## LiZnCl$_{3}$ (space group Cmc2$_{1}$), point defect Ga$_\text{Zn}$, 1 out of 6
BEEF-vdW results
computed maximum gap around the Fermi energy: 2.390 eV
computed energy separation between the highest filled and lowest empty states: 0.338 eV

## La2Sb (space group Pnma), (100) surface, 10.3 Å film
HSE06 hybrid DFT results
work function: 2.50 eV

## Zr4SnSe5Te5 (space group P3m1), neutral Sn-on-Te antisite (site 4 of 5), 45-atom cell
r²SCAN+D3(BJ) results
density of states within about 0.4 eV of the Fermi energy: 0.308 states/eV per atom

## La12Y3Sc (space group P4/mmm), neutral La interstitial, 32-atom cell, from the pure elements
DFT-LDA results
remark: doubtful: it includes the strain energy of another functional's geometry
formation energy: 1.04 eV

## ScHf$_{2}$Mn$_{9}$ (space group C2/m), point defect Mn$_\text{Hf}^{0}$, 36-atom supercell, referenced to the pure elements
SevenNet-0 (machine-learned potential) results
formation energy: 1.33 eV

## CdHgZn3Te5 (space group R3m), (11-20) surface, 8.8 Å film
HISS results
electron affinity (EA): 3.52 eV

## CaMg$_{8}$ (space group I4/mmm), point defect Cd$_\text{Mg}$ (next to 1 Ca and 11 Mg), 1 out of 24
r²SCAN+D3(BJ) results
density of states within about 0.4 eV of the Fermi energy: 0.438 states/eV per atom

## K$_{2}$HF (space group R$\bar{3}$m), (10$\bar{1}$0)-oriented surface, 6.7 Å thin film
DFT-LDA results
ionization potential: 3.25 eV

## Ag$_{3}$CuAl$_{2}$, thin (110)-oriented layer, thickness t ≈ 9 Å (ordered-cell indices), Au substitution at the outermost Ag sites
vdW-DF2 results
computed VBM–CBM gap: 0.00 eV

## HfFe$_{4}$Ge$_{2}$ (space group P4$_{2}$/mnm), point defect v$_\text{Fe}^{0}$, 28 atoms per supercell
r2SCAN meta-GGA results
average outward displacement of the defect's nearest neighbors: -0.066 Å
maximum host-atom displacement: 0.284 Å

## Fe$_{4}$IrAl$_{5}$, thin (110)-oriented layer, approximately 8 Å thick, with In on the outermost Al sites
HSE12 results
computed VBM–CBM gap: 0.00 eV

## ordered Sn$_{0.25}$Ge$_{0.75}$ (space group I$\bar{4}$2d), point defect v$_\text{Ge}^{0}$ (next to 2 Ge and 2 Sn), 32 atoms per supercell
HSE06 hybrid DFT results
density of states within about 0.4 eV of the Fermi energy: 0.156 states/eV per atom

## Ru6Pt (space group C2/m), (100) surface, 4.4 Å film
r2SCAN meta-GGA results
remark: doubtful: it includes the strain energy of another functional's geometry
surface energy per unit area: 2.74 J m⁻²

## SrZnRhSn2(100) surface (space group P4/nmm, No. 129), 6.9 Å slab
DFT (PBEsol) results
work function: 3.84 eV

## KIBr$_{6}$ (space group P$\bar{1}$), point defect O$_\text{i}^{0}$, 24-atom supercell, referenced to the pure elements
HSE06 hybrid DFT results
remark: doubtful: it includes the strain energy of another functional's geometry
formation energy: 0.82 eV

## IrIn5 (space group I4/mcm)
DFT (PBEsol) results
V/N: 22.2 Å3/atom

## Mn$_{6}$Ge$_{2}$P (space group P$\bar{6}$2m)
HSE06 hybrid DFT results
magnetization M: 2.16 μB per atom

## ZrTaC$_{2}$, thin (010)-oriented layer, approximately 9 Å thick, with Mo on the outermost Ta sites
r2SCAN meta-GGA results
density of states within about 0.2 eV of the Fermi energy: 0.331 states/eV per atom

## Ca$_{3}$Ni$_{2}$Sn$_{4}$ (space group C2/m), (010)-oriented surface, 9.1 Å thin film
DFT-LDA results
work function: 4.06 eV

## Ba$_{4}$Ca$_{5}$ (space group I4/mmm), point defect Ca$_\text{i}^{0}$, supercell size: 27 atoms, chemical potential limit: Ca-rich
vdW-DF3-opt1 results
remark: doubtful: it includes the strain energy of another functional's geometry
formation energy: 0.86 eV

## Sr2IrPt3Al4 (space group C222), Fe substituting for Pt (4-fold site), 1 in 9
DFT (PBEsol) results
energy of substitution: 2.48 eV

## Ti$_{3}$Ga, thin (111)-oriented layer, thickness ≈ 9 Å
WC results
density of states within about 0.2 eV of the Fermi energy: 1.514 states/eV per atom

## copper indium telluride (space group I$\bar{4}$2d), point defect Ag$_\text{Cu}$, 1 out of 8
r2SCAN meta-GGA results
energy of substitution: 0.04 eV

## Nb$_{3}$WCr$_{8}$ (space group P3m1), point defect Zr$_\text{Nb}$ (next to 12 Cr, 3 Nb and 1 W), 1 out of 9
r2SCAN meta-GGA results
density of states within about 0.4 eV of the Fermi energy: 1.053 states/eV per atom

## Ti$_{3}$Mo$_{3}$Al$_{2}$ (space group R32), (10$\bar{1}$0)-oriented surface, 4.1 Å thin film
HISS results
remark: doubtful: it includes the strain energy of another functional's geometry
surface energy per unit area: 2.29 J m⁻²

## Ti2Ag (space group I4/mmm), Hf substituting for Ag, 1 in 9
DFT (PBEsol) results
energy of substitution: 0.95 eV

## BaAlGa$_{3}$O$_{7}$ (space group P6$_{3}$)
HSE06 hybrid DFT results
G$_{VRH}$: 76.87 GPa
Hill-averaged Young's modulus: 197.4 GPa
mixing energy relative to BaGa$_{4}$O$_{7}$ and BaAl$_{4}$O$_{7}$ in the P63/m structure: -6.313 meV/atom
Poisson's ratio (Voigt–Reuss–Hill average): 0.284
isotropic aggregate V$_{P}$: 6.863 km s⁻¹
shear sound speed (polycrystalline): 3.769 km s⁻¹

## ZrNH (space group F$\bar{4}$3m), (110)-oriented surface, 7.0 Å thin film
HSE06 hybrid DFT results
surface energy per unit area: 1.34 J m⁻²

## Hf$_{4}$InTe$_{8}$ (space group R$\bar{3}$m), point defect v$_\text{Hf}^{0}$ (site 2 of 2), 26-atom supercell, referenced to the pure elements
r²SCAN+SOC results
remark: doubtful: it includes the strain energy of another functional's geometry
formation energy: 3.83 eV

## Ti$_{3}$Ir$_{2}$CoIn$_{2}$Al (space group Amm2)
DFT (PBEsol) results
ρ$_{calc}$: 10.02 g cm⁻³
mean nearest-neighbour distance: 2.558 Å
cell length a: 2.998 Å
unit-cell parameter b: 12.61 Å
cell parameter along the c axis: 7.392 Å
mean interatomic distance between indium and its 12 nearest neighbouring atoms: 2.875 Å

## ZnSn$_{2}$Bi (space group R3m)
DFT (PBEsol) results
heat of formation: 0.08 eV/atom

## Sr$_{3}$GeO (space group Imma), point defect Si$_\text{Ge}$, 1 out of 8
SevenNet-l3i5 (machine-learned potential) results
energy of substitution: 0.55 eV